First-principles data

Task: estimate the diffusion Monte Carlo on cohesion (with LDA's fixed nodes) result for ordered MgTe₀.₈Se₀.₂ (P3m1, no. 156).
Answer: atomisation energy per atom calculated with diffusion QMC 3.18 eV/atom

Task: estimate the r2SCAN meta-GGA result for the scandium zirconium antimonide ScZrSb (I4/mmm, no. 139) (spin-paired calculation).
Answer: enthalpy of formation -0.75 eV/atom

Task: estimate the r2SCAN meta-GGA result for Ca3Au2Ge3 (Cmcm).
Answer: crystal density 6.88 g/cm^3, formation energy ΔEcp relative to the most competing phases 30 meV/atom, atomisation energy per atom 3.84 eV/atom and electronic DOS g(EF) 0.34 per eV per atom

Q: What does AFQMC on cohesion (against r²SCAN) give for the potassium sodium yttrium fluoride K₂NaYF₆ (Fm3̄m, no. 225)?
A: The AFQMC correction to E_coh is 0.03 eV/atom.

Q: What does optB86b-vdW give for Cs3Au (Cmcm)?
A: The enthalpy of formation is -0.19 eV/atom.

Q: What does r2SCAN meta-GGA give for Sc6AsS5 (C2/m)?
A: The enthalpy of formation is -2.03 eV/atom.

Q: What does r2SCAN meta-GGA give for the cesium manganese hydride Cs₃MnH₅ (I4/mcm, no. 140)?
A: The enthalpy of formation is -0.26 eV/atom.

Q: What does r2SCAN meta-GGA give for Co₂Sc₂O₃S₂ (Imm2, no. 44)?
A: The magnetization M is 0.00 μB per atom.

Q: What does r²SCAN+U give for alpha′-NaV₂O₅?
A: The largest atom-resolved magnetic moment is 0.39 Bohr magnetons, the net magnetization is 0.00 T and the energy gain of the FM state over the most stable alternative spin configuration is -8 meV per magnetic atom.

Task: estimate the r2SCAN meta-GGA result for Sr2CaF6 (I4/mmm).
Answer: shear modulus of elasticity 37 GPa and E-modulus 95 GPa

Q: What does r²SCAN+rVV10 give for intermetallic ScCdIn₂ (P4/mmm, no. 123)?
A: The enthalpy of formation is -0.41 eV/atom.

Task: estimate the r2SCAN meta-GGA result for NaGeBO₄ (I4̄, no. 82).
Answer: ε_elec from r2SCAN 2.70

Q: What does PBEsol+DMFT at 600 K with a fixed double counting, paramagnetic give for C11b FeAl₂?
A: The DMFT-calculated electronic gap of the paramagnet is 0.0 eV, the largest DMFT instantaneous on-site magnetic moment (z component) is 1.61 Bohr magnetons and the max. long-lived local moment mz (DMFT, PM phase) is 0.11 Bohr magnetons.

Task: estimate the r2SCAN meta-GGA result for La4BiTe3 (I4/mmm).
Answer: enthalpy of formation -1.72 eV/atom

Task: estimate the r2SCAN meta-GGA result for NiGeO3 (R-3).
Answer: enthalpy of formation -1.57 eV/atom

Q: What does r²SCAN+U give for beta-BiFeO₃ (Pnma, no. 62)?
A: The shear modulus of elasticity is 76 GPa and the E-modulus is 200 GPa.

Task: estimate the r2SCAN meta-GGA result for the CoTeO₄(112̄) surface (P2₁/c, no. 14) (remark: may be polar).
Answer: surface energy γ 0.96 J/m²

Task: estimate the r2SCAN meta-GGA result for the iron phosphide Fe₃P (I4̄, no. 82).
Answer: cell volume per atom 11.4 Å^3/atom

Q: What does r2SCAN meta-GGA give for the ordered Sn₀.₇₅Ge₀.₂₅(101) surface (P4̄m2, no. 115)?
A: The surface energy γ is 0.71 J/m².

Q: What does r2SCAN meta-GGA give for HfTi5N5 (C2/m)?
A: The shear modulus of elasticity is 142 GPa and the E-modulus is 358 GPa.

Q: What does r²SCAN+rVV10 give for K₆CuSi₂O₈ (P1̄, no. 2)?
A: The enthalpy of formation is -2.23 eV/atom.

Q: What does r²SCAN+U give for KCaCuMg2V3O12 (C2/c) (remark: the magnetic order is undecided)?
A: The magnetization M is 0.00 μB per atom.

Task: estimate the r2SCAN meta-GGA result for a (103)-oriented surface of thorium ruthenium germanide ThRu₂Ge₂ (I4/mmm, no. 139).
Answer: surface energy γ 1.53 J/m²

Q: What does r2SCAN meta-GGA give for spinel MgSc₂Se₄ (Fd3̄m, no. 227)?
A: The shear modulus of elasticity is 23 GPa and the E-modulus is 63 GPa.